Simulation summary

* ligand redistribution B(CH3)3(g) + AlH3(g) → BH(CH3)2(g) + AlH2(CH3)(g): ωB97M-V//ωB97X-D3(BJ) (remark: not checked against measurements; no saddle was found, and the real rate may be far lower) log10 of an upper bound on the reaction probability per collision (100 °C, high-pressure limit) -0.1, log10 of an upper bound on the reaction probability per collision (200 °C, high-pressure limit) -0.1
* the gas-phase protolysis ZnCl2 + N2H4 → Zn(NH2NH)Cl + HCl: collision-limit rate theory on ωB97M-V//ωB97X-D3(BJ) (remark: this method missed its lab check on rates; no saddle was found, and the real rate may be far lower) log10 of an upper bound on the reaction probability per collision (100 °C, high-pressure limit) -14.6, log10 of an upper bound on the reaction probability per collision (200 °C, high-pressure limit) -11.3, log10 of an upper bound on the reaction probability per collision (300 °C, high-pressure limit) -9.2, log10 of an upper bound on the reaction probability per collision (400 °C, high-pressure limit) -7.7
* gas-phase oxidative addition of SiH4 to RhH(CO)3 to form RhH2(SiH3)(CO)3: collision-limit rate theory on ωB97M-V//ωB97X-D3(BJ) (remark: this method missed its lab check on rates; no saddle was found, and the real rate may be far lower; may be far slower at low pressure) log10 of an upper bound on the reaction probability per collision (400 °C, high-pressure limit) -0.2
* the gas-phase ligand exchange HfI4 + AlH(CH3)2 → HfHI3 + Al(CH3)2I: collision-limit rate theory on ωB97M-V//ωB97X-D3(BJ) (remark: not checked against measurements; no saddle was found, and the real rate may be far lower) log10 of an upper bound on the reaction probability per collision (100 °C, high-pressure limit) -2.3, log10 of an upper bound on the reaction probability per collision (200 °C, high-pressure limit) -1.6, log10 of an upper bound on the reaction probability per collision (300 °C, high-pressure limit) -1.1, log10 of an upper bound on the reaction probability per collision (400 °C, high-pressure limit) -0.7
* the gas-phase ligand exchange Al(CH3CH(CH3)O)(CH3)2 + Zn(C2H5)2 → Al(CH3CH(CH3)O)(C2H5)(CH3) + Zn(C2H5)(CH3): collision-limit rate theory on ωB97M-V//ωB97X-D3(BJ) (remark: not checked against measurements; no saddle was found, and the real rate may be far lower) log10 of an upper bound on the reaction probability per collision (100 °C, high-pressure limit) -0.2, log10 of an upper bound on the reaction probability per collision (200 °C, high-pressure limit) -0.2, log10 of an upper bound on the reaction probability per collision (300 °C, high-pressure limit) -0.2, log10 of an upper bound on the reaction probability per collision (400 °C, high-pressure limit) -0.3
* gas-phase oxidative addition CoCp(CO) + HCl → CoHCpCl(CO): collision-limit rate theory on ωB97M-V//ωB97X-D3(BJ) (remark: this method missed its lab check on rates; no saddle was found, and the real rate may be far lower; a species has a lower, rearranged form; one step's saddle wasn't found in DFT; needs a change of spin, so may be far slower; may be far slower at low pressure) log10 of an upper bound on the reaction probability per collision (200 °C, singlet path, high-pressure limit) -0.2, log10 of an upper bound on the reaction probability per collision (300 °C, singlet path, high-pressure limit) -0.7, log10 of an upper bound on the reaction probability per collision (400 °C, singlet path, high-pressure limit) -1.2
* the gas-phase ligand exchange ScCl3 + BH3 → ScHCl2 + BH2Cl: collision-limit rate theory on ωB97M-V//ωB97X-D3(BJ) (remark: not checked against measurements; no saddle was found, and the real rate may be far lower) log10 of an upper bound on the reaction probability per collision (100 °C, high-pressure limit) -15.0, log10 of an upper bound on the reaction probability per collision (200 °C, high-pressure limit) -11.5, log10 of an upper bound on the reaction probability per collision (300 °C, high-pressure limit) -9.3, log10 of an upper bound on the reaction probability per collision (400 °C, high-pressure limit) -7.7
* ligand redistribution WOF4(g) + AlCl3(g) → WOClF3(g) + AlCl2F(g): collision-limit rate theory on ωB97M-V//ωB97X-D3(BJ) (remark: not checked against measurements; no saddle was found, and the real rate may be far lower) log10 of an upper bound on the reaction probability per collision (100 °C, high-pressure limit) -0.1, log10 of an upper bound on the reaction probability per collision (200 °C, high-pressure limit) -0.1, log10 of an upper bound on the reaction probability per collision (300 °C, high-pressure limit) -0.1, log10 of an upper bound on the reaction probability per collision (400 °C, high-pressure limit) -0.1